r2SCAN shifted to the HSE06 gap run on NaTaSiO5 in C2/c finished: onset of direct absorption at 1 per μm = 5.68 eV, calculated onset above band gap = 0.19 eV, onset of direct absorption at 10 per μm = 5.98 eV, direct absorption at 589 nm = 0.00 per μm, efficiency of an ideal solar cell 0.5 μm thick by direct absorption = 0.0 %
r2SCAN shifted to the HSE06 gap run on Ba3Hf2O5S2 in I4/mmm finished: onset of direct absorption at 1 per μm = 3.79 eV, calculated onset above band gap = 0.04 eV, onset of direct absorption at 10 per μm = 4.52 eV, direct absorption at 589 nm = 0.00 per μm, efficiency of an ideal solar cell 0.5 μm thick by direct absorption = 0.3 %
r2SCAN shifted to the HSE06 gap+SOC run on rubidium lead yttrium chloride RbPb2YCl8 in P2/m finished: onset of direct absorption at 1 per μm = 4.19 eV, calculated onset above band gap = 0.38 eV, onset of direct absorption at 10 per μm = 4.41 eV, direct absorption at 589 nm = 0.00 per μm, efficiency of an ideal solar cell 0.5 μm thick by direct absorption = 0.0 %
r2SCAN+U shifted to the HSE06 gap run on Cs(UO2)2(C2O4)2(OH)·H2O in P2_1/m finished: onset of direct absorption at 1 per μm = 4.29 eV, calculated onset above band gap = 0.02 eV, onset of direct absorption at 10 per μm = 4.52 eV, direct absorption at 589 nm = 0.00 per μm, efficiency of an ideal solar cell 0.5 μm thick by direct absorption = 0.0 %
r2SCAN+U shifted to the HSE06 gap run on MnP3O9 in Cc finished: onset of direct absorption at 1 per μm = 3.32 eV, calculated onset above band gap = 0.09 eV, onset of direct absorption at 10 per μm = 4.29 eV, direct absorption at 589 nm = 0.00 per μm, efficiency of an ideal solar cell 0.5 μm thick by direct absorption = 1.3 %
r2SCAN shifted to the HSE06 gap run on Na3LuSi2O7 in P6_3/m finished: onset of direct absorption at 1 per μm = 6.21 eV, calculated onset above band gap = 0.53 eV, onset of direct absorption at 10 per μm = 7.44 eV, direct absorption at 589 nm = 0.00 per μm, efficiency of an ideal solar cell 0.5 μm thick by direct absorption = 0.0 %
r2SCAN+U shifted to the HSE06 gap run on K2MnGeF6 in R-3 finished: onset of direct absorption at 1 per μm = 5.02 eV, calculated onset above band gap = 0.37 eV, onset of direct absorption at 10 per μm = 5.40 eV, direct absorption at 589 nm = 0.00 per μm, efficiency of an ideal solar cell 0.5 μm thick by direct absorption = 0.0 %
r2SCAN+rVV10 shifted to the HSE06 gap run on CsPaOBr4 in C2/m finished: onset of direct absorption at 1 per μm = 4.05 eV, calculated onset above band gap = 0.35 eV, onset of direct absorption at 10 per μm = 4.24 eV, direct absorption at 589 nm = 0.00 per μm, efficiency of an ideal solar cell 0.5 μm thick by direct absorption = 0.0 %